{"compound": "Rb8Hf4AsF21", "space_group": "P3m1, no. 156", "method": "DFT-r2SCAN", "D_calc [g cm⁻³]": 4.80, "formation energy with respect to competing phases [meV atom⁻¹]": 44, "atomisation energy per atom [eV atom⁻¹]": 5.00}
{"compound": "NaAu2Si2", "space_group": "I4/mmm, no. 139", "method": "DFT-r2SCAN", "D_calc [g cm⁻³]": 8.43, "formation energy with respect to competing phases [meV atom⁻¹]": 75, "atomisation energy per atom [eV atom⁻¹]": 3.60, "N(E_F) [per eV per atom]": 0.34}